formula; space group; case; method; remark; result
diamond cubic Si; #227; substitutional manganese atom, charge -1, spin 2, about Cs symmetry, nucleus: Si with 4 Si at 2.32 to 2.36 Å, 3.92 Å from the atom with the most spin, mean of 2 alike; PBEsol on HSE06 geometries; may be spin-contaminated; Voronoi spin population of the atom 0.020 electrons
4H-SiC; P63mc; vacancy of Si, 4H polytype, charge -1, spin 3/2, on the hexagonal site of Si, about C3v symmetry, nucleus: C with 3 Si at 1.83 Å, with the most spin, mean of 4 alike; r2SCAN on HSE06 geometries; -; Voronoi spin population of the atom 0.601 electrons
alpha-quartz SiO2; P3221; Zr on Si's site next to a vacancy of Si, charge -1, spin 1/2, about C1 symmetry, nucleus: Si with 4 O at 1.59 to 1.71 Å, 2.43 Å from the atom with the most spin; DD-PBE0 on HSE06 geometries; -; Voronoi spin population of the atom 0.003 electrons
Si2N2O; Cmc21; P on Si's site, charge -2, spin 1/2, about C1 symmetry, nucleus: Si with 3 N at 1.63 to 1.78 Å and 1 O at 1.66 Å, 3.94 Å from the atom with the most spin; DD-PBE0 on HSE06 geometries; this charge is never the stable one; Voronoi spin population of the atom 0.010 electrons
β-Si3N4; P63/m; vacancy of Si, charge -3, spin 1/2, about Cs symmetry, nucleus: Si with 4 N at 1.66 to 1.74 Å, 1.66 Å from the atom with the most spin; r2SCAN on HSE06 geometries; -; Voronoi spin population of the atom 0.002 electrons
C; #227; oxygen–vacancy pair, charge -2, spin 1, about Cs symmetry, nucleus: C with 3 C at 1.49 to 1.50 Å, 2.69 Å from the atom with the most spin, mean of 2 alike; r2SCAN on HSE06 geometries; -; Voronoi spin population of the atom 0.501 electrons
monoclinic HfO2; P21/c; La on Hf's site, charge +2, spin 3/2, about C1 symmetry, nucleus: Hf with 7 O at 2.05 to 2.18 Å, 7.05 Å from the atom with the most spin; r2SCAN on HSE06 geometries; a lower, rearranged state exists; Voronoi spin population of the atom -0.020 electrons
cubic Y2O3; #206; oxygen interstitial, charge +1, spin 1/2, about C1 symmetry, nucleus: Y with 7 O at 2.18 to 2.33 Å, 2.31 Å from the atom with the most spin; hybrid DFT (HSE06); -; "Voronoi spin population of the atom -0.005 electrons; p-projected spin magnetization within the atom's PAW sphere -0.003 electrons; d-orbital spin population in the atom's PAW sphere -0.007 electrons; f-projected spin magnetization within the atom's PAW sphere -0.001 electrons"
ordered Hf0.5Zr0.5O2; #7; oxygen divacancy, polar orthorhombic phase, Hf and Zr in alternate (001) planes, charge -1, spin 1/2, on the O site with 2 Hf and 2 Zr at a mean 2.19 Å and the O site with 2 Hf and 2 Zr at a mean 2.19 Å, about C1 symmetry, nucleus: Hf with 6 O at 2.04 to 2.23 Å, 3.86 Å from the atom with the most spin; DD-PBE0 on HSE06 geometries; this charge is never the stable one; Voronoi spin population of the atom 0.095 electrons
zinc-blende Si0.5Ge0.5; -; carbon interstitial defect, an ordered alloy, charge -1, spin 1/2, about Cs symmetry, nucleus: Ge with 4 Si at 2.37 to 2.40 Å, 3.72 Å from the atom with the most spin, mean of 2 alike; DD-PBE0 on HSE06 geometries; -; Voronoi spin population of the atom 0.027 electrons